Hf$_{2}$Nb$_{4}$C$_{3}$ [No. 12] by PBEsol => average distance d$_{avg}$ from Nb to the 3 nearest atoms 2.183 Å, average distance d$_{avg}$ from Hf to the 3 nearest atoms 2.249 Å